Simulation summary

Crystal	Symmetry	Theory	Median energy of optical transitions [eV]	Hole eff. mass (directional harmonic avg.) [m₀]
Cs2TiF2I4	C2/m	GGA-PBEsol	5.418	0.879